First-principles data

* CoTe2 (Pa-3), (110) surface, 8.9 Å film: r2SCAN density of states within about 0.2 eV of the Fermi level 0.620 states/eV per atom
* AgAl3 (R-3m), (010) face, 8.7 Å thick film: r2SCAN density of states within about 0.2 eV of the Fermi level 0.345 states/eV per atom
* MoTa2W2 (Cm), (010) face, 4.5 Å thick film: WC density of states within about 0.2 eV of the Fermi level 1.192 states/eV per atom
* Fe4Co (C2/m), (001) surface, 10.3 Å film: WC (remark: doubtful) density of states within about 0.2 eV of the Fermi level 2.092 states/eV per atom
* CeTe3 (Cmcm): rev-vdW-DF2 density of states within about 0.2 eV of the Fermi level 1.846 states/eV per atom, spin polarisation near the Fermi level 83.79 %, largest spin moment on one atom 0.725 μB
* CoSi2 (P4/mmm), (110) face, 9.5 Å thick film: PBEsol density of states within about 0.2 eV of the Fermi level 0.479 states/eV per atom, largest spin moment on one atom 0.000 μB
* CoNiSi2 (P21): r2SCAN density of states within about 0.2 eV of the Fermi level 0.385 states/eV per atom
* S4SnTa (P2/m), free-standing 2D crystal, 2-layer-thick film: PBE+D3(BJ) density of states within about 0.2 eV of the Fermi level 0.401 states/eV per atom
* HfS2Se2Sn (P2/m): LDA density of states within about 0.2 eV of the Fermi level 0.215 states/eV per atom
* MnZn3 (P63/mmc), (0001) surface, 6.5 Å film: PBE (remark: doubtful) density of states within about 0.2 eV of the Fermi level 0.429 states/eV per atom, spin polarisation near the Fermi level -12.01 %
* NiAs-type CrTe, (10-10) face, 10.5 Å thick film: r2SCAN density of states within about 0.2 eV of the Fermi level 0.329 states/eV per atom, spin polarisation near the Fermi level 89.67 %, largest spin moment on one atom 3.936 μB
* fcc Ru, (111) face, 8.8 Å thick film: r2SCAN density of states within about 0.2 eV of the Fermi level 1.629 states/eV per atom
* GeNiPtSi (Pmc21), (010) face, 17.6 Å thick film: PBE density of states within about 0.2 eV of the Fermi level 0.437 states/eV per atom
* TiSi (Cmmm), (010) surface, 4.1 Å film: LDA (VWN) density of states within about 0.2 eV of the Fermi level 0.540 states/eV per atom
* delta-HfN, (001) face, 11.3 Å thick film: PBE density of states within about 0.2 eV of the Fermi level 0.328 states/eV per atom
* CaHfIrZn (F-43m), (110) face, 4.7 Å thick film: PBEsol density of states within about 0.2 eV of the Fermi level 1.125 states/eV per atom
* TiW2 (P-3m1), (0001) face, 8.2 Å thick film: LDA density of states within about 0.2 eV of the Fermi level 0.921 states/eV per atom
* In (I4/mmm), (001) surface, 9.1 Å film: PW91 (remark: doubtful) density of states within about 0.2 eV of the Fermi level 0.567 states/eV per atom
* MoReS4 (Pm), sheet, 2 layers: rev-vdW-DF2 density of states within about 0.2 eV of the Fermi level 0.497 states/eV per atom
* ordered Hf0.25Zr0.75N (P-6m2), (11-20) face, 6.3 Å thick film: vdW-DF density of states within about 0.2 eV of the Fermi level 0.580 states/eV per atom
* MoTi, slab model of the (001) surface, thickness ≈ 10 Å, indexed as {211} in the underlying cubic cell, Al substituted for the outermost Ti: PBEsol density of states within about 0.2 eV of the Fermi level 0.827 states/eV per atom
* AsCrFe (P4/nmm), (100) face, 7.1 Å thick film: PBEsol (remark: doubtful) density of states within about 0.2 eV of the Fermi level 0.949 states/eV per atom, spin polarisation near the Fermi level -15.45 %, largest spin moment on one atom 2.718 μB
* gamma AlTi: PBEsol density of states within about 0.2 eV of the Fermi level 0.899 states/eV per atom, mean Fermi velocity 3.734 10⁵ m/s
* BiZn (Pbca), (001) face, 12.7 Å thick film: PBE density of states within about 0.2 eV of the Fermi level 0.172 states/eV per atom
* NiPd (Pmmn), (100) face, 9.4 Å thick film: vdW-DF-cx density of states within about 0.2 eV of the Fermi level 1.828 states/eV per atom, spin polarisation near the Fermi level -79.73 %, largest spin moment on one atom 0.900 μB
* N3TiZr2 (P-3m1), (10-10) face, 5.5 Å thick film: PBE density of states within about 0.2 eV of the Fermi level 0.565 states/eV per atom
* ordered InP0.5Sb0.5 (R-3m), (11-20) face, 6.0 Å thick film: PBE density of states within about 0.2 eV of the Fermi level 0.674 states/eV per atom
* MnS (Fm-3m), (001) surface, 7.4 Å film: LDA (remark: not the ground state) density of states within about 0.2 eV of the Fermi level 0.923 states/eV per atom, spin polarisation near the Fermi level -24.24 %, largest spin moment on one atom 3.578 μB
* AsFeNa (P4/nmm), (100) face, 3.9 Å thick film: WC (remark: doubtful) density of states within about 0.2 eV of the Fermi level 1.329 states/eV per atom
* In2Sr, slab model of the (10-10) surface, ~9 Å thick: PBE (remark: doubtful) density of states within about 0.2 eV of the Fermi level 0.849 states/eV per atom
* Pd (Fm-3m), (111) surface, 11.4 Å film: PBEsol density of states within about 0.2 eV of the Fermi level 2.346 states/eV per atom
* AgIn4Ni (I422), (100) face, 6.7 Å thick film: PBEsol density of states within about 0.2 eV of the Fermi level 0.457 states/eV per atom